Calculated properties

formula & space group & method & result \\
\hline
CrCu$_{2}$FeO$_{4}$ & P-3m1 & r2SCAN+U & E$_{form}$ -1.50 eV atom⁻¹ \\
C4H2CoN2O5S & P21 & hybrid DFT (HSE06) & computed energy band gap 3.31 eV \\